Calculations on Sc on the Si site adjacent to Be on the Si site in 4H-silicon carbide (4H polytype, charge -2, spin 1/2, on the hexagonal site of Si and the quasi-cubic site of Si, about Cs symmetry, nucleus: Sc with 5 C at 2.10 to 2.79 Å, part of the defect, 2.11 Å from the atom with the most spin) with DD-PBE0 on HSE06 geometries yield a ∫(ρ↑ − ρ↓) dV over the atom's Voronoi cell of 0.104 electrons.